Simulation summary

Formula, Functional, "Shortest O-Al distance (adsorbate O, surface Al) [angstrom]", d(C–H) in the adsorbate [angstrom], d(C–O) in the adsorbate [angstrom]
CH3O adsorbed on Al-terminated γ-TiAl(110), rev-vdW-DF2, 1.89, 1.10, 1.45